Q: What does RPBE give for Mg2PbO4 (space group P4122) (compare: structure)?
A: The RPBE equilibrium volume is 13.09 Å³/atom and the ΔEf (RPBE) is -1.737 eV/atom.